First-principles data

With PET-OMAD-S+D3(BJ) (machine-learned potential), we obtain for monoclinic YCuCl4 in P2/m (remark: without LO-TO splitting) a highest-frequency Γ mode without LO–TO splitting of 284 cm⁻¹.

With PET-MAD-S 1.6 (machine-learned potential), we obtain for SiSn in Pmma (remark: without LO-TO splitting) a highest-frequency Γ mode without LO–TO splitting of 428 cm⁻¹.

With PET-MAD-S 1.6 (machine-learned potential), we obtain for hcp Ir (+1% (0001) biaxial strain) (remark: without LO-TO splitting) a highest-frequency Γ mode without LO–TO splitting of 203 cm⁻¹.

With DFT-LDA, we obtain for hexagonal ordered Hg0.5Zn0.5S in P63mc (remark: without LO-TO splitting) a highest-frequency Γ mode without LO–TO splitting of 345 cm⁻¹.